Relaxed structures from a DFT study of Hg on Sn's site in SnO2 (P42/mnm)

They can include metastable forms and reference structures, such as a clean host or a free molecule. Learned potentials proposed many of the starting structures, and made any amorphous part.

A periodic cell (HgO80Sn39, charge +1, net moment 1 μB), relaxed in HSE06:
120
Lattice="9.5091 -4.7546 -6.3757 -4.7546 -9.5091 6.3757 -9.5091 4.7546 -6.3757" pbc="T T T"
O 0.975 -0.965 -11.039
O -1.453 -1.455 -9.553
O -3.271 1.437 -9.583
O 1.477 -3.32 -9.548
Sn 0.019 -0.019 -9.521
O -3.844 -5.689 -7.973
O -0.924 -3.847 -7.963
O 3.846 -3.842 -7.966
Sn -2.374 -2.387 -7.961
Sn 2.391 -2.39 -7.955
O -3.824 -0.93 -7.974
O -5.657 0.916 -7.972
O 0.935 -0.933 -7.944
O -3.336 -8.078 -6.377
O -1.494 -6.242 -6.375
O 3.301 -6.21 -6.375
Sn -4.76 -4.757 -6.379
Sn -0.001 -4.764 -6.373
Sn 4.757 -4.76 -6.373
O -3.301 -3.309 -6.377
O 1.461 -3.31 -6.364
O 6.215 -3.302 -6.381
O -6.205 -1.46 -6.378
O -1.451 -1.462 -6.377
Sn -4.737 -0.018 -6.379
Sn 0 0 -6.376
O -8.05 1.465 -6.37
O -3.302 1.458 -6.388
O -5.649 -8.621 -4.791
O -0.943 -8.586 -4.784
O 3.846 -8.572 -4.79
Sn -7.159 -7.11 -4.801
Sn -2.379 -7.126 -4.752
Sn 2.376 -7.131 -4.782
Sn 7.135 -7.14 -4.752
O -3.838 -5.688 -4.787
O 0.913 -5.68 -4.778
O 5.693 -5.68 -4.786
O -5.681 -3.842 -4.783
O -0.927 -3.849 -4.784
O 3.841 -3.832 -4.772
Sn -7.13 -2.376 -4.782
Sn -2.374 -2.387 -4.792
Sn 2.378 -2.378 -4.774
O -8.583 -0.916 -4.781
O -3.82 -0.929 -4.78
O 0.92 -0.919 -4.782
O -5.661 0.901 -4.788
Sn -7.093 2.343 -4.768
O -1.436 -10.981 -3.174
Sn -0.011 -9.498 -3.19
Sn 4.746 -9.508 -3.191
O 1.452 -8.051 -3.19
O 6.212 -8.061 -3.178
O -3.314 -8.042 -3.176
O -6.196 -6.236 -3.208
O -1.458 -6.203 -3.176
O 3.3 -6.211 -3.189
Sn -4.757 -4.757 -3.193
Sn 0.002 -4.751 -3.183
Sn 4.764 -4.767 -3.191
Sn -9.519 -4.741 -3.185
O -8.055 -3.297 -3.187
O -3.297 -3.306 -3.2
O 1.442 -3.273 -3.168
O -6.206 -1.458 -3.186
O -1.441 -1.466 -3.2
O -10.967 -1.447 -3.198
Sn -9.501 -0.001 -3.185
Sn -4.744 -0.011 -3.186
O -3.319 1.472 -3.202
Sn 2.338 -11.852 -1.608
O 0.906 -10.41 -1.588
O -5.675 -8.59 -1.593
O -0.935 -8.58 -1.595
O 3.828 -8.593 -1.595
Sn -7.133 -7.131 -1.602
Sn -2.381 -7.122 -1.584
Sn 2.375 -7.132 -1.594
O -8.596 -5.677 -1.604
O -3.828 -5.659 -1.591
O 0.926 -5.667 -1.592
O -10.448 -3.828 -1.589
O -5.668 -3.828 -1.598
O -0.917 -3.821 -1.589
Sn -11.89 -2.369 -1.623
Sn -7.131 -2.377 -1.594
Sn -2.376 -2.382 -1.624
Sn 2.404 -2.399 -1.575
O -8.601 -0.937 -1.586
O -3.812 -0.922 -1.591
O 0.894 -0.888 -1.584
O -1.453 -10.967 0.012
O 3.295 -10.973 -0.006
Sn -0.018 -9.49 0.003
O -3.304 -8.047 0.001
O 1.45 -8.048 0.002
O -10.97 -6.207 0.005
O -6.216 -6.198 -0.012
O -1.454 -6.199 0.001
Sn 0.005 -4.751 0.003
Sn -9.512 -4.749 -0.003
Sn -4.754 -4.745 -0.003
O -8.055 -3.298 0
O -3.262 -3.266 -0.001
O -1.419 -1.43 0.001
Hg 0 0 0
O 0.902 -10.425 1.597
O -5.69 -8.575 1.568
O -0.931 -8.578 1.598
Sn -7.146 -7.119 1.579
Sn -2.381 -7.121 1.586
O -8.602 -5.667 1.59
O -3.831 -5.661 1.587
O -0.911 -3.819 1.598
Sn -4.775 -9.489 3.146
O -1.484 -10.945 3.208
O -3.302 -8.053 3.177
O -6.232 -6.188 3.172
O -5.73 -8.542 4.663

A periodic cell (HgO80Sn39, net moment 2 μB), relaxed in HSE06:
120
Lattice="9.5091 -4.7546 -6.3757 -4.7546 -9.5091 6.3757 -9.5091 4.7546 -6.3757" pbc="T T T"
O 0.92 -0.919 -11.162
O 1.494 -3.256 -9.564
O -1.457 -1.461 -9.564
Sn -0.001 -0.006 -9.564
O -3.303 1.459 -9.564
O -3.836 -5.683 -7.966
O 3.835 -3.826 -7.966
Sn -2.394 -2.365 -7.969
Sn 2.385 -2.364 -7.956
O -3.838 -0.913 -7.973
O 0.92 -0.919 -7.966
O -5.679 0.927 -7.969
O 0.946 -5.698 -7.883
O -0.947 -3.811 -7.883
O -3.305 -8.061 -6.369
O -1.46 -6.218 -6.367
O 3.312 -6.218 -6.372
Sn -4.754 -4.759 -6.377
Sn 4.753 -4.75 -6.377
O -3.312 -3.291 -6.372
O 1.459 -3.292 -6.367
O 6.21 -3.298 -6.375
O -6.198 -1.463 -6.38
O -1.471 -1.446 -6.372
Sn -4.756 0.004 -6.375
Sn -0.008 -0.002 -6.376
O -8.051 1.463 -6.385
O -3.299 1.457 -6.377
Sn 0 -4.755 -6.348
O -8.563 -0.943 -4.868
O -5.682 -8.591 -4.779
O -0.917 -8.589 -4.782
O 3.838 -8.591 -4.78
Sn -7.132 -7.132 -4.781
Sn -2.376 -7.138 -4.779
Sn 2.385 -7.134 -4.78
Sn 7.115 -7.12 -4.782
O -3.831 -5.681 -4.783
O 0.927 -5.68 -4.769
O 5.671 -5.667 -4.779
O -5.672 -3.842 -4.779
O -0.927 -3.829 -4.77
O 3.83 -3.828 -4.783
Sn -7.116 -2.39 -4.783
Sn -2.385 -2.375 -4.78
Sn 2.375 -2.372 -4.779
O -3.839 -0.919 -4.78
O 0.916 -0.92 -4.782
O -5.674 0.928 -4.786
Sn -7.124 2.39 -4.796
O -1.452 -10.958 -3.188
Sn 0.006 -9.507 -3.188
Sn 4.76 -9.517 -3.188
O -3.3 -8.059 -3.188
O 1.463 -8.057 -3.188
O 6.212 -8.056 -3.188
O -6.207 -6.214 -3.188
O -1.456 -6.213 -3.188
O 3.304 -6.21 -3.188
Sn -4.748 -4.765 -3.188
Sn 0 -4.755 -3.188
Sn -9.509 -4.749 -3.188
Sn 4.747 -4.744 -3.188
O -8.052 -3.294 -3.188
O -3.305 -3.299 -3.188
O 1.455 -3.296 -3.188
O -11.004 -1.498 -3.188
O -6.212 -1.453 -3.188
O -1.464 -1.452 -3.188
Hg -9.51 0 -3.188
Sn -4.761 0.007 -3.188
Sn -0.007 -0.002 -3.188
O -3.301 1.457 -3.188
Sn 2.377 -11.886 -1.594
O 0.923 -10.433 -1.594
O -5.682 -8.591 -1.597
O -0.917 -8.589 -1.595
O 3.838 -8.591 -1.597
Sn -7.132 -7.132 -1.595
Sn -2.376 -7.138 -1.598
Sn 2.385 -7.134 -1.596
O -8.583 -5.673 -1.597
O -3.831 -5.681 -1.593
O 0.927 -5.68 -1.607
O -10.43 -3.836 -1.59
O -5.672 -3.842 -1.598
O -0.927 -3.829 -1.607
Sn -11.895 -2.391 -1.58
Sn -7.116 -2.39 -1.594
Sn -2.385 -2.375 -1.596
Sn 2.375 -2.372 -1.598
O -3.839 -0.918 -1.597
O 0.916 -0.92 -1.595
O -1.45 -10.957 0.007
O 3.299 -10.966 0.001
Sn 0.007 -9.507 0
O -3.305 -8.061 -0.008
O 1.47 -8.063 -0.005
O -10.96 -6.203 -0.008
O -6.211 -6.212 -0.001
O -1.459 -6.218 -0.009
Sn -9.502 -4.753 -0.001
Sn -4.754 -4.759 0
Sn 0 -4.755 -0.028
O -8.039 -3.309 0.004
O -3.313 -3.291 -0.004
O -1.47 -1.446 -0.005
Sn -0.008 -0.002 0
O -0.947 -3.812 1.507
O 0.926 -10.427 1.596
O -5.678 -8.586 1.594
O -0.921 -8.59 1.589
Sn -7.132 -7.132 1.594
Sn -2.386 -7.145 1.58
O -8.586 -5.678 1.594
O -3.836 -5.684 1.59
O -1.455 -10.96 3.187
O -3.303 -8.061 3.187
O -6.209 -6.212 3.187
O -5.679 -8.586 4.781

A periodic cell (HgO80Sn39, charge -1, net moment 1 μB), relaxed in HSE06:
120
Lattice="9.5091 -4.7546 -6.3757 -4.7546 -9.5091 6.3757 -9.5091 4.7546 -6.3757" pbc="T T T"
O 1.001 -1.001 -10.945
O -3.321 1.469 -9.56
O 1.51 -3.369 -9.524
O -1.475 -1.464 -9.545
Sn 0.023 -0.023 -9.542
O -3.838 -5.67 -7.982
O -0.918 -3.833 -7.967
O 3.838 -3.846 -7.952
Sn -2.384 -2.383 -7.968
Sn 2.389 -2.385 -7.957
O -3.844 -0.926 -7.969
O -5.687 0.92 -7.968
O 0.935 -0.934 -7.931
O -3.251 -8.007 -6.377
O -1.449 -6.198 -6.375
O 3.301 -6.211 -6.375
Sn -4.76 -4.768 -6.379
Sn 0.002 -4.753 -6.373
Sn 4.77 -4.76 -6.373
O -3.304 -3.308 -6.377
O 1.462 -3.307 -6.364
O 6.212 -3.298 -6.381
O -6.211 -1.458 -6.378
O -1.464 -1.46 -6.377
Sn -4.759 0 -6.379
Sn 0 0 -6.376
O -8.052 1.46 -6.37
O -3.311 1.46 -6.387
O -0.916 -8.582 -4.77
O 3.838 -8.571 -4.792
Sn -7.127 -7.139 -4.788
Sn -2.373 -7.128 -4.772
Sn 2.376 -7.131 -4.784
Sn 7.13 -7.139 -4.772
O -3.833 -5.671 -4.778
O 0.923 -5.679 -4.779
O 5.668 -5.683 -4.772
O -5.678 -3.832 -4.786
O -0.921 -3.834 -4.781
O 3.832 -3.836 -4.785
Sn -7.13 -2.376 -4.782
Sn -2.384 -2.382 -4.785
Sn 2.377 -2.373 -4.775
O -8.587 -0.926 -4.784
O -3.841 -0.924 -4.785
O 0.919 -0.918 -4.789
O -5.692 0.905 -4.793
Sn -7.124 2.372 -4.753
O -5.694 -8.57 -4.672
O -1.384 -11.014 -3.15
Sn 0.007 -9.517 -3.186
Sn 4.741 -9.507 -3.195
O 1.457 -8.052 -3.188
O 6.201 -8.062 -3.186
O -3.291 -8.035 -3.169
O -6.227 -6.191 -3.185
O -1.447 -6.201 -3.184
O 3.295 -6.209 -3.187
Sn -9.502 -4.759 -3.189
Sn -4.761 -4.757 -3.189
Sn 0.006 -4.751 -3.187
Sn 4.747 -4.749 -3.187
O -8.05 -3.299 -3.189
O -3.307 -3.307 -3.192
O 1.472 -3.317 -3.191
O -6.211 -1.456 -3.188
O -1.464 -1.474 -3.207
O -10.956 -1.446 -3.19
Sn -9.496 -0.001 -3.181
Sn -4.762 0.009 -3.19
O -3.371 1.505 -3.225
O 0.939 -0.939 -1.704
Sn 2.369 -11.88 -1.623
O 0.937 -10.413 -1.583
O -5.674 -8.59 -1.586
O -0.914 -8.584 -1.591
O 3.832 -8.582 -1.592
Sn -7.132 -7.135 -1.601
Sn -2.371 -7.127 -1.591
Sn 2.375 -7.132 -1.594
O -8.587 -5.672 -1.591
O -3.834 -5.674 -1.595
O 0.923 -5.676 -1.59
O -10.423 -3.826 -1.604
O -5.678 -3.829 -1.596
O -0.922 -3.838 -1.598
Sn -11.885 -2.37 -1.604
Sn -7.131 -2.377 -1.592
Sn -2.381 -2.38 -1.604
Sn 2.372 -2.369 -1.588
O -8.593 -0.938 -1.584
O -3.839 -0.926 -1.606
O -1.444 -10.969 0.011
O 3.297 -10.968 -0.006
Sn 0.004 -9.508 0.003
O 1.456 -8.051 0.002
O -3.291 -8.049 0.001
O -10.967 -6.21 0.005
O -6.217 -6.202 -0.012
O -1.451 -6.201 0.001
Sn -4.757 -4.755 -0.003
Sn -9.524 -4.748 -0.003
Sn 0.005 -4.741 0.003
O -8.056 -3.298 -0.001
O -3.306 -3.311 -0.001
O -1.504 -1.502 0.001
Hg 0 0 0
O 0.932 -10.428 1.592
O -5.69 -8.575 1.555
O -0.911 -8.582 1.594
Sn -7.144 -7.123 1.581
Sn -2.371 -7.125 1.592
O -8.593 -5.662 1.576
O -3.837 -5.676 1.591
O -0.917 -3.838 1.606
O -6.265 -6.139 3.149
O -1.434 -10.978 3.184
Sn -4.778 -9.485 3.167
O -3.28 -8.044 3.169
O -5.755 -8.507 4.569

A periodic cell (HgO80Sn39, charge -1, net moment 1 μB), relaxed in HSE06:
120
Lattice="9.5091 -4.7546 -6.3757 -4.7546 -9.5091 6.3757 -9.5091 4.7546 -6.3757" pbc="T T T"
O 0.953 -0.952 -11.06
O 1.483 -3.315 -9.556
O -1.472 -1.463 -9.564
Sn 0.001 0 -9.553
O -3.327 1.467 -9.559
O -3.826 -5.653 -7.98
O -0.899 -3.811 -7.977
O 3.833 -3.831 -7.962
Sn -2.373 -2.377 -7.974
Sn 2.39 -2.37 -7.972
O -3.837 -0.924 -7.97
O 0.927 -0.923 -7.959
O -5.68 0.916 -7.964
O -3.168 -7.933 -6.375
O 3.299 -6.213 -6.376
O -1.392 -6.142 -6.375
Sn -4.746 -4.762 -6.376
Sn 4.763 -4.765 -6.375
Sn 0.028 -4.726 -6.375
O -3.295 -3.295 -6.375
O 1.472 -3.285 -6.375
O 6.207 -3.3 -6.376
O -6.206 -1.46 -6.376
O -1.458 -1.452 -6.376
Sn -4.754 -0.008 -6.376
Sn 0 0 -6.375
O -3.306 1.448 -6.376
O -8.052 1.456 -6.375
O -0.89 -8.573 -4.769
O 3.809 -8.601 -4.776
Sn 7.099 -7.164 -4.787
Sn -7.137 -7.131 -4.782
Sn -2.344 -7.099 -4.787
Sn 2.377 -7.132 -4.781
O -3.826 -5.653 -4.771
O 0.946 -5.662 -4.776
O 5.644 -5.691 -4.769
O -5.684 -3.834 -4.789
O -0.899 -3.811 -4.774
O 3.833 -3.831 -4.789
Sn -7.132 -2.377 -4.784
Sn -2.373 -2.377 -4.777
Sn 2.39 -2.369 -4.779
O -8.579 -0.92 -4.789
O -3.837 -0.924 -4.781
O 0.927 -0.922 -4.791
O -5.68 0.916 -4.787
Sn -7.126 2.377 -4.781
O -5.706 -8.557 -4.686
O -1.427 -10.977 -3.182
Sn 0.009 -9.509 -3.188
Sn 4.74 -9.514 -3.187
O 1.457 -8.051 -3.183
O 6.195 -8.063 -3.183
O -3.282 -8.045 -3.188
O -6.237 -6.195 -3.181
O -1.44 -6.201 -3.183
O 3.297 -6.212 -3.183
Sn -9.501 -4.754 -3.187
Sn -4.769 -4.759 -3.189
Sn 4.746 -4.755 -3.188
Sn 0.014 -4.75 -3.186
O -8.052 -3.296 -3.193
O -3.314 -3.308 -3.193
O 1.482 -3.314 -3.194
O -6.212 -1.458 -3.193
O -1.472 -1.463 -3.187
O -10.949 -1.446 -3.193
Sn -9.495 0.005 -3.189
Sn -4.763 0 -3.187
Sn 0 0.001 -3.198
O -3.328 1.468 -3.193
O 0.952 -0.951 -1.689
Sn 2.372 -11.885 -1.594
O 0.926 -10.425 -1.588
O -5.681 -8.587 -1.584
O -0.917 -8.584 -1.594
O 3.825 -8.589 -1.587
Sn -7.144 -7.14 -1.596
Sn -2.381 -7.132 -1.599
Sn 2.377 -7.132 -1.591
O -8.588 -5.678 -1.587
O -3.855 -5.698 -1.601
O 0.93 -5.675 -1.586
O -0.928 -3.856 -1.604
O -10.399 -3.818 -1.606
O -5.7 -3.847 -1.6
Sn -7.132 -2.377 -1.595
Sn -2.41 -2.41 -1.588
Sn 2.383 -2.378 -1.593
Sn -11.853 -2.345 -1.588
O -8.563 -0.907 -1.599
O -3.865 -0.936 -1.606
O -1.448 -10.957 0
O 3.298 -10.965 0
Sn 0 -9.5 0
O -3.297 -8.057 0
O 1.452 -8.049 0
O -10.961 -6.209 0
O -6.227 -6.224 0
O -1.46 -6.213 0
Sn -4.783 -4.783 0
Sn -9.518 -4.743 0
Sn -0.008 -4.746 0
O -3.362 -3.367 0
O -8.053 -3.296 0
O -1.586 -1.576 0
Hg 0 0 0
O 0.925 -10.425 1.589
O -5.681 -8.586 1.584
O -0.917 -8.584 1.595
Sn -7.144 -7.139 1.597
Sn -2.381 -7.132 1.599
O -8.588 -5.677 1.587
O -3.855 -5.698 1.602
O -0.928 -3.856 1.605
O -1.428 -10.976 3.183
O -3.282 -8.046 3.189
O -6.237 -6.194 3.181
O -5.707 -8.556 4.685

A periodic cell (HgO80Sn39, charge +1, net moment 1 μB), relaxed in DD-r2SCAN (24.3% exact exchange):
120
Lattice="9.4416 -4.7208 -6.343 -4.7208 -9.4416 6.343 -9.4416 4.7208 -6.343" pbc="T T T"
O 0.968 -0.96 -10.982
O 1.464 -3.298 -9.499
O -1.441 -1.442 -9.504
Sn 0.018 -0.018 -9.472
O -3.248 1.424 -9.534
O -3.815 -5.652 -7.932
O -0.919 -3.818 -7.923
O 3.818 -3.813 -7.925
Sn -2.357 -2.371 -7.92
Sn 2.373 -2.373 -7.915
O -3.794 -0.926 -7.933
O 0.93 -0.928 -7.904
O -5.619 0.912 -7.931
O -3.28 1.446 -6.354
O -3.315 -8.025 -6.344
O -1.48 -6.196 -6.342
O 3.279 -6.165 -6.343
Sn -4.726 -4.724 -6.346
Sn -0.002 -4.732 -6.34
Sn 4.723 -4.726 -6.34
O -3.278 -3.288 -6.344
O 1.449 -3.29 -6.331
O 6.171 -3.282 -6.348
O -6.158 -1.449 -6.345
O -1.438 -1.45 -6.344
Sn -4.703 -0.019 -6.346
Sn 0 0 -6.343
O -7.996 1.454 -6.337
O -5.61 -8.558 -4.769
O -0.938 -8.524 -4.76
O 3.817 -8.509 -4.765
Sn -7.106 -7.061 -4.775
Sn 2.36 -7.081 -4.757
O -3.809 -5.65 -4.763
O 0.909 -5.642 -4.753
O 5.655 -5.642 -4.762
O -5.643 -3.814 -4.759
O -0.921 -3.82 -4.76
Sn -7.079 -2.36 -4.757
Sn -2.356 -2.371 -4.767
Sn 2.362 -2.362 -4.75
O -8.52 -0.912 -4.756
O -3.79 -0.924 -4.755
O 0.917 -0.916 -4.758
O -5.621 0.896 -4.763
Sn -2.362 -7.076 -4.728
Sn 7.084 -7.09 -4.728
O 3.812 -3.803 -4.747
Sn -7.042 2.326 -4.744
O -1.425 -10.901 -3.158
Sn -0.011 -9.431 -3.173
Sn 4.712 -9.441 -3.174
O -3.293 -7.987 -3.16
O 1.439 -7.996 -3.173
O 6.166 -8.007 -3.161
O -6.15 -6.191 -3.191
O -1.445 -6.157 -3.16
O 3.279 -6.166 -3.172
Sn -9.452 -4.709 -3.169
Sn -4.723 -4.724 -3.176
Sn 0.002 -4.718 -3.166
Sn 4.731 -4.733 -3.174
O -8 -3.276 -3.171
O -3.276 -3.285 -3.183
O 1.429 -3.251 -3.151
O -1.428 -1.455 -3.182
O -10.887 -1.435 -3.182
O -6.16 -1.446 -3.169
Sn -9.433 -0.001 -3.168
Sn -4.71 -0.011 -3.17
O -3.296 1.459 -3.185
Sn 2.321 -11.768 -1.599
O 0.901 -10.338 -1.579
O -5.637 -8.526 -1.584
O -0.93 -8.517 -1.587
O 3.799 -8.53 -1.586
Sn -7.082 -7.08 -1.593
Sn -2.364 -7.071 -1.576
Sn 2.359 -7.082 -1.585
O -8.533 -5.639 -1.595
O -3.799 -5.622 -1.583
O 0.922 -5.628 -1.584
O -10.376 -3.8 -1.581
O -5.63 -3.8 -1.589
O -0.912 -3.792 -1.58
Sn -11.804 -2.352 -1.615
Sn -7.08 -2.361 -1.585
Sn -2.359 -2.366 -1.615
Sn 2.385 -2.381 -1.567
O -8.538 -0.933 -1.578
O -3.783 -0.918 -1.583
O 0.889 -0.884 -1.574
O -1.441 -10.887 0.011
O 3.275 -10.896 -0.006
Sn -0.018 -9.423 0.003
O -3.283 -7.992 0.001
O 1.437 -7.993 0.002
O -10.892 -6.16 0.005
O -6.169 -6.152 -0.011
O -1.442 -6.154 0.001
Sn -9.444 -4.716 -0.002
Sn -4.719 -4.71 -0.003
Sn 0.005 -4.718 0.004
O -8 -3.277 0
O -3.241 -3.246 0
O -1.406 -1.417 0.001
Hg 0 0 0
O 0.898 -10.354 1.588
O -5.651 -8.514 1.562
O -0.926 -8.516 1.591
Sn -7.094 -7.069 1.572
Sn -2.364 -7.071 1.578
O -8.539 -5.629 1.582
O -3.802 -5.624 1.58
O -0.906 -3.79 1.589
Sn -4.738 -9.424 3.129
O -1.473 -10.866 3.191
O -3.28 -8 3.161
O -6.185 -6.144 3.157
O -5.689 -8.482 4.64

A periodic cell (HgO80Sn39, net moment 2 μB), relaxed in DD-r2SCAN (24.3% exact exchange):
120
Lattice="9.4416 -4.7208 -6.343 -4.7208 -9.4416 6.343 -9.4416 4.7208 -6.343" pbc="T T T"
O 0.916 -0.914 -11.104
O 1.48 -3.237 -9.514
O -1.444 -1.45 -9.514
Sn 0 -0.006 -9.514
O -3.281 1.447 -9.514
O -3.806 -5.645 -7.925
O 3.805 -3.797 -7.925
Sn -2.377 -2.348 -7.928
Sn 2.368 -2.348 -7.915
O -3.809 -0.908 -7.932
O 0.916 -0.914 -7.924
O -5.64 0.922 -7.928
O 0.941 -5.658 -7.843
O -0.941 -3.783 -7.843
O -7.996 1.45 -6.352
O -3.283 -8.005 -6.336
O -1.446 -6.171 -6.334
O 3.29 -6.172 -6.339
Sn -4.719 -4.725 -6.343
Sn 0 -4.721 -6.315
Sn 4.719 -4.716 -6.343
Sn 9.434 -4.722 -6.343
O -3.29 -3.27 -6.339
O 1.446 -3.27 -6.334
O 6.164 -3.276 -6.342
O -6.152 -1.451 -6.347
O -1.458 -1.434 -6.339
Sn -4.722 0.004 -6.342
Sn -0.008 -0.002 -6.343
O -3.278 1.445 -6.344
O -5.643 -8.528 -4.754
O -0.912 -8.526 -4.757
O 3.809 -8.528 -4.754
Sn -7.081 -7.081 -4.756
Sn -2.359 -7.087 -4.754
Sn 2.368 -7.084 -4.755
Sn 7.065 -7.069 -4.757
O -3.801 -5.643 -4.758
O 5.633 -5.629 -4.753
O -5.633 -3.813 -4.754
O 3.801 -3.799 -4.758
Sn -7.065 -2.373 -4.757
Sn -2.368 -2.358 -4.755
Sn 2.359 -2.355 -4.754
O -8.501 -0.938 -4.842
O -3.81 -0.914 -4.754
O 0.912 -0.915 -4.757
O -5.636 0.924 -4.761
Sn -7.074 2.373 -4.771
O 0.922 -5.642 -4.744
O -0.923 -3.8 -4.744
O -1.44 -10.879 -3.171
Sn 0.005 -9.441 -3.171
Sn 4.727 -9.449 -3.171
O -3.278 -8.003 -3.171
O 1.451 -8.002 -3.171
O 6.167 -8.001 -3.171
O -6.161 -6.168 -3.171
O -1.443 -6.167 -3.171
O 3.282 -6.164 -3.171
Sn -9.441 -4.715 -3.171
Sn -4.713 -4.732 -3.171
Sn 0 -4.721 -3.171
Sn 4.713 -4.71 -3.171
O -7.998 -3.271 -3.171
O -3.283 -3.277 -3.171
O 1.443 -3.275 -3.171
O -10.922 -1.484 -3.171
O -6.167 -1.44 -3.171
O -1.451 -1.439 -3.171
Hg -9.442 0 -3.171
Sn -4.727 0.007 -3.171
Sn -0.006 -0.001 -3.171
O -3.279 1.445 -3.171
Sn 2.36 -11.802 -1.586
O 0.919 -10.361 -1.585
O -5.643 -8.528 -1.589
O -0.912 -8.526 -1.586
O 3.81 -8.528 -1.588
Sn -7.081 -7.081 -1.587
Sn -2.359 -7.087 -1.589
Sn 2.368 -7.084 -1.587
O -8.52 -5.634 -1.588
O -3.801 -5.643 -1.584
O 0.922 -5.642 -1.598
O -10.357 -3.806 -1.581
O -5.633 -3.813 -1.589
O -0.923 -3.8 -1.598
Sn -11.81 -2.373 -1.572
Sn -7.065 -2.373 -1.585
Sn -2.368 -2.358 -1.587
Sn 2.359 -2.355 -1.589
O -3.81 -0.914 -1.588
O 0.912 -0.915 -1.586
O -1.438 -10.878 0.007
O 3.277 -10.886 0.001
Sn 0.008 -9.44 0.001
O -3.283 -8.005 -0.007
O 1.458 -8.008 -0.004
O -10.88 -6.157 -0.007
O -6.164 -6.166 -0.001
O -1.446 -6.171 -0.009
Sn -9.434 -4.719 0
Sn -4.719 -4.725 0.001
Sn 0 -4.721 -0.028
O -7.984 -3.287 0.004
O -3.29 -3.269 -0.003
O -1.458 -1.434 -0.004
O -0.941 -3.783 1.501
O 0.922 -10.355 1.589
O -5.64 -8.523 1.586
O -0.916 -8.527 1.582
Sn -7.081 -7.081 1.586
Sn -2.368 -7.093 1.572
O -8.523 -5.64 1.586
O -3.806 -5.645 1.582
O -1.443 -10.88 3.172
O -3.281 -8.004 3.172
O -6.163 -6.166 3.172
O -5.64 -8.523 4.758

A periodic cell (HgO80Sn39, charge -1, net moment 1 μB), relaxed in DD-r2SCAN (24.3% exact exchange):
120
Lattice="9.4416 -4.7208 -6.343 -4.7208 -9.4416 6.343 -9.4416 4.7208 -6.343" pbc="T T T"
O 0.997 -0.997 -10.882
O 1.498 -3.348 -9.476
O -1.462 -1.452 -9.495
Sn 0.021 -0.021 -9.492
O -3.3 1.458 -9.509
O -3.808 -5.632 -7.941
O -0.914 -3.805 -7.925
O 3.809 -3.819 -7.91
Sn -2.367 -2.367 -7.926
Sn 2.372 -2.369 -7.916
O -3.814 -0.922 -7.928
O 0.93 -0.929 -7.89
O -5.648 0.914 -7.926
O -3.289 1.449 -6.354
O -3.234 -7.955 -6.344
O -1.439 -6.155 -6.342
O 3.28 -6.165 -6.342
Sn -4.725 -4.734 -6.346
Sn 0.001 -4.722 -6.34
Sn 4.736 -4.727 -6.34
O -3.283 -3.287 -6.344
O 1.45 -3.287 -6.332
O 6.167 -3.277 -6.348
O -6.165 -1.446 -6.345
O -1.451 -1.448 -6.344
Sn -4.724 -0.001 -6.346
Sn 0 0 -6.343
O -7.998 1.448 -6.337
O 3.81 -8.507 -4.767
Sn -7.077 -7.088 -4.763
Sn 2.359 -7.081 -4.759
O -3.804 -5.632 -4.753
O 0.917 -5.642 -4.755
O -5.639 -3.803 -4.761
O -0.917 -3.807 -4.757
O 3.803 -3.808 -4.761
Sn -7.079 -2.36 -4.757
Sn -2.367 -2.366 -4.76
Sn 2.36 -2.358 -4.751
O -8.524 -0.922 -4.76
O -3.811 -0.92 -4.759
O 0.916 -0.915 -4.766
O -5.653 0.898 -4.768
O -0.913 -8.52 -4.745
Sn -2.359 -7.08 -4.746
Sn 7.082 -7.086 -4.746
O 5.631 -5.644 -4.747
Sn -7.071 2.353 -4.729
O -5.656 -8.507 -4.645
Sn 0.007 -9.45 -3.17
Sn 4.708 -9.439 -3.178
O -3.271 -7.979 -3.151
O 1.445 -7.997 -3.172
O 6.156 -8.007 -3.169
O -1.436 -6.156 -3.168
O 3.273 -6.163 -3.17
O -6.181 -6.144 -3.168
Sn -9.435 -4.726 -3.173
Sn -4.726 -4.723 -3.172
Sn 0.005 -4.718 -3.17
Sn 4.714 -4.716 -3.17
O -7.994 -3.278 -3.172
O -3.285 -3.285 -3.175
O 1.461 -3.297 -3.175
O -1.45 -1.462 -3.191
O -10.877 -1.435 -3.173
O -6.165 -1.444 -3.171
Sn -9.429 -0.002 -3.164
Sn -4.728 0.008 -3.173
O -3.35 1.494 -3.208
O -1.371 -10.936 -3.134
O 0.936 -0.935 -1.698
Sn 2.35 -11.794 -1.613
O 0.932 -10.339 -1.574
O -5.637 -8.526 -1.577
O -0.91 -8.521 -1.583
O 3.803 -8.519 -1.583
Sn -7.081 -7.083 -1.591
Sn -2.354 -7.076 -1.582
Sn 2.358 -7.082 -1.585
O -8.524 -5.633 -1.582
O -3.804 -5.634 -1.585
O 0.918 -5.638 -1.581
O -10.352 -3.797 -1.596
O -5.638 -3.799 -1.587
O -0.917 -3.809 -1.589
Sn -11.803 -2.355 -1.596
Sn -7.08 -2.361 -1.583
Sn -2.362 -2.362 -1.596
Sn 2.356 -2.353 -1.58
O -8.531 -0.934 -1.575
O -3.808 -0.921 -1.597
O -1.432 -10.89 0.011
O 3.277 -10.889 -0.005
Sn 0.003 -9.44 0.003
O -3.269 -7.993 0.001
O 1.444 -7.995 0.002
O -10.888 -6.164 0.005
O -6.17 -6.154 -0.011
O -1.438 -6.155 0.001
Sn -9.457 -4.714 -0.002
Sn -4.722 -4.72 -0.003
Sn 0.005 -4.707 0.004
O -8.001 -3.276 0
O -3.281 -3.286 -0.001
O -1.487 -1.486 0.001
Hg 0 0 0
O -5.651 -8.512 1.547
O 0.927 -10.355 1.583
O -0.907 -8.52 1.586
Sn -7.093 -7.072 1.574
Sn -2.354 -7.075 1.584
O -8.53 -5.623 1.568
O -3.807 -5.636 1.583
O -0.912 -3.809 1.599
Sn -4.742 -9.42 3.149
O -6.219 -6.093 3.133
O -1.421 -10.9 3.167
O -3.259 -7.99 3.152
O -5.717 -8.445 4.539
